* BaPd3Pt2 (space group P6/mmm): r2SCAN barium 5d density of states at the Fermi energy per eV per barium atom 0.16, palladium 4d density of states at the Fermi energy per eV per palladium atom 0.86, platinum 5d density of states at the Fermi energy per eV per platinum atom 0.76
* BaScGe (space group P4/nmm): r2SCAN barium 5d density of states at the Fermi energy per eV per barium atom 0.51, scandium 3d density of states at the Fermi energy per eV per scandium atom 0.52, germanium 4s density of states at the Fermi energy per eV per germanium atom 0.005, germanium 4p density of states at the Fermi energy per eV per germanium atom 0.055
* Cu₃RhSr (space group Cmcm): r2SCAN strontium 4d density of states at the Fermi energy per eV per strontium atom 0.40, rhodium 4d density of states at the Fermi energy per eV per rhodium atom 0.73, copper 3d density of states at the Fermi energy per eV per copper atom 0.11
* BiZr₂As (space group R-3m): r2SCAN zirconium 4d density of states at the Fermi energy per eV per zirconium atom 0.70, bismuth 6s density of states at the Fermi energy per eV per bismuth atom 0.007, bismuth 6p density of states at the Fermi energy per eV per bismuth atom 0.11, arsenic 4s density of states at the Fermi energy per eV per arsenic atom 0.004, arsenic 4p density of states at the Fermi energy per eV per arsenic atom 0.041
* double perovskite Mn₂PrBaO₆: r2SCAN+U barium 5d density of states at the Fermi energy per eV per barium atom 0.002, praseodymium 5d density of states at the Fermi energy per eV per praseodymium atom 0.003, manganese 3d density of states at the Fermi energy per eV per manganese atom 0.25, oxygen 2p density of states at the Fermi energy per eV per oxygen atom 0.058
* NbFeSe₂ (space group P2₁/c): r2SCAN+rVV10 iron 3d density of states at the Fermi energy per eV per iron atom 0.16, niobium 4d density of states at the Fermi energy per eV per niobium atom 0.47, selenium 4p density of states at the Fermi energy per eV per selenium atom 0.058
* La3Cu2Al2 (space group Immm): r2SCAN lanthanum 5d density of states at the Fermi energy per eV per lanthanum atom 0.90, lanthanum 4f density of states at the Fermi energy per eV per lanthanum atom 0.088, copper 3d density of states at the Fermi energy per eV per copper atom 0.088, aluminum 3p density of states at the Fermi energy per eV per aluminum atom 0.58
* dihafnium sulfide (Hf₂S) (space group P-3m1): r2SCAN hafnium 5d density of states at the Fermi energy per eV per hafnium atom 0.33, sulfur 3p density of states at the Fermi energy per eV per sulfur atom 0.021
* U₃InLi₃Se₈ (space group R-3m): r2SCAN indium 5s density of states at the Fermi energy per eV per indium atom 0.20, indium 5p density of states at the Fermi energy per eV per indium atom 0.005, uranium 6d density of states at the Fermi energy per eV per uranium atom 0.20, uranium 5f density of states at the Fermi energy per eV per uranium atom 0.73, selenium 4p density of states at the Fermi energy per eV per selenium atom 0.064
* Sc4Co3Ir (space group Pmmm): r2SCAN scandium 3d density of states at the Fermi energy per eV per scandium atom 0.20, cobalt 3d density of states at the Fermi energy per eV per cobalt atom 0.13, iridium 5d density of states at the Fermi energy per eV per iridium atom 0.064
* Ir₂NbTiCa (space group I-4m2): r2SCAN calcium 3d density of states at the Fermi energy per eV per calcium atom 0.29, titanium 3d density of states at the Fermi energy per eV per titanium atom 0.78, niobium 4d density of states at the Fermi energy per eV per niobium atom 0.86, iridium 5d density of states at the Fermi energy per eV per iridium atom 0.21
* BiAg₂Te₃ (space group Cmcm): r2SCAN+rVV10 silver 4d density of states at the Fermi energy per eV per silver atom 0.21, bismuth 6s density of states at the Fermi energy per eV per bismuth atom 0.041, bismuth 6p density of states at the Fermi energy per eV per bismuth atom 0.29, tellurium 5s density of states at the Fermi energy per eV per tellurium atom 0.018, tellurium 5p density of states at the Fermi energy per eV per tellurium atom 0.74
* Zn₃CoZr₄ (space group P4/mmm): r2SCAN zirconium 4d density of states at the Fermi energy per eV per zirconium atom 0.73, cobalt 3d density of states at the Fermi energy per eV per cobalt atom 0.23, zinc 3d density of states at the Fermi energy per eV per zinc atom 0.009
* GaSrGe (space group P6₃/mmc): r2SCAN strontium 4d density of states at the Fermi energy per eV per strontium atom 0.44, gallium 4s density of states at the Fermi energy per eV per gallium atom 0.032, gallium 4p density of states at the Fermi energy per eV per gallium atom 0.25, germanium 4s density of states at the Fermi energy per eV per germanium atom 0.009, germanium 4p density of states at the Fermi energy per eV per germanium atom 0.20
* BeTh₂SiC (space group P2₁/m): r2SCAN thorium 6d density of states at the Fermi energy per eV per thorium atom 0.47, thorium 5f density of states at the Fermi energy per eV per thorium atom 0.16, silicon 3p density of states at the Fermi energy per eV per silicon atom 0.082, carbon 2p density of states at the Fermi energy per eV per carbon atom 0.086
* AlNi₄Zr (space group F-43m): r2SCAN zirconium 4d density of states at the Fermi energy per eV per zirconium atom 0.45, nickel 3d density of states at the Fermi energy per eV per nickel atom 0.76, aluminum 3p density of states at the Fermi energy per eV per aluminum atom 0.57
* La2IrIn8 (space group P4/mmm): r2SCAN lanthanum 5d density of states at the Fermi energy per eV per lanthanum atom 0.46, lanthanum 4f density of states at the Fermi energy per eV per lanthanum atom 0.13, iridium 5d density of states at the Fermi energy per eV per iridium atom 0.36, indium 5s density of states at the Fermi energy per eV per indium atom 0.070, indium 5p density of states at the Fermi energy per eV per indium atom 0.23
* Pb₃Cd₃Y₂ (space group Pmmm): r2SCAN yttrium 4d density of states at the Fermi energy per eV per yttrium atom 0.71, cadmium 4d density of states at the Fermi energy per eV per cadmium atom 0.007, lead 6s density of states at the Fermi energy per eV per lead atom 0.048, lead 6p density of states at the Fermi energy per eV per lead atom 0.30
* CuBr₃ (space group P-1): r2SCAN+rVV10 copper 3d density of states at the Fermi energy per eV per copper atom 0.16, bromine 4p density of states at the Fermi energy per eV per bromine atom 0.19
* Ru₅Zr₂Si₃ (space group Cmc2₁): r2SCAN zirconium 4d density of states at the Fermi energy per eV per zirconium atom 0.62, ruthenium 4d density of states at the Fermi energy per eV per ruthenium atom 0.76, silicon 3p density of states at the Fermi energy per eV per silicon atom 0.23
* InPd₇Ca₂P₃ (space group I-4m2): r2SCAN calcium 3d density of states at the Fermi energy per eV per calcium atom 0.20, palladium 4d density of states at the Fermi energy per eV per palladium atom 0.33, indium 5s density of states at the Fermi energy per eV per indium atom 0.043, indium 5p density of states at the Fermi energy per eV per indium atom 0.37, phosphorus 3p density of states at the Fermi energy per eV per phosphorus atom 0.49
* ScZn5 (space group P6/mmm): r2SCAN scandium 3d density of states at the Fermi energy per eV per scandium atom 1.07, zinc 3d density of states at the Fermi energy per eV per zinc atom 0.008
* Zn₅TaZr₄ (space group P4/mmm): r2SCAN zirconium 4d density of states at the Fermi energy per eV per zirconium atom 0.39, tantalum 5d density of states at the Fermi energy per eV per tantalum atom 0.58, zinc 3d density of states at the Fermi energy per eV per zinc atom 0.006
* MgPt7 (space group Fm-3m): r2SCAN platinum 5d density of states at the Fermi energy per eV per platinum atom 1.21
* Nb3AsS3 (space group P63/m): r2SCAN niobium 4d density of states at the Fermi energy per eV per niobium atom 0.55, arsenic 4s density of states at the Fermi energy per eV per arsenic atom 0.003, arsenic 4p density of states at the Fermi energy per eV per arsenic atom 0.14, sulfur 3p density of states at the Fermi energy per eV per sulfur atom 0.12
* Ga₃MnTi₆ (space group P2₁/m): r2SCAN titanium 3d density of states at the Fermi energy per eV per titanium atom 0.71, manganese 3d density of states at the Fermi energy per eV per manganese atom 0.20, gallium 4s density of states at the Fermi energy per eV per gallium atom 0.004, gallium 4p density of states at the Fermi energy per eV per gallium atom 0.10
* Zn₂CuBa (space group R3m): r2SCAN barium 5d density of states at the Fermi energy per eV per barium atom 0.93, copper 3d density of states at the Fermi energy per eV per copper atom 0.092, zinc 3d density of states at the Fermi energy per eV per zinc atom 0.008
* Co₃TiZr₃ (space group C2/m): r2SCAN zirconium 4d density of states at the Fermi energy per eV per zirconium atom 0.66, titanium 3d density of states at the Fermi energy per eV per titanium atom 0.47, cobalt 3d density of states at the Fermi energy per eV per cobalt atom 0.58
* CuMoHf₂ (space group Fm-3m): r2SCAN hafnium 5d density of states at the Fermi energy per eV per hafnium atom 0.67, molybdenum 4d density of states at the Fermi energy per eV per molybdenum atom 0.55, copper 3d density of states at the Fermi energy per eV per copper atom 0.16
* Ga₂ZnNi₃ (space group P4/mmm): r2SCAN nickel 3d density of states at the Fermi energy per eV per nickel atom 0.58, zinc 3d density of states at the Fermi energy per eV per zinc atom 0.011, gallium 4s density of states at the Fermi energy per eV per gallium atom 0.048, gallium 4p density of states at the Fermi energy per eV per gallium atom 0.25
* Cu2NiSi (space group P4/mmm): r2SCAN copper 3d density of states at the Fermi energy per eV per copper atom 0.14, nickel 3d density of states at the Fermi energy per eV per nickel atom 0.63, silicon 3p density of states at the Fermi energy per eV per silicon atom 0.51
* Sc₈CP₃Se₃ (space group R-3m): r2SCAN scandium 3d density of states at the Fermi energy per eV per scandium atom 0.93, carbon 2p density of states at the Fermi energy per eV per carbon atom 0.030, phosphorus 3p density of states at the Fermi energy per eV per phosphorus atom 0.068, selenium 4p density of states at the Fermi energy per eV per selenium atom 0.073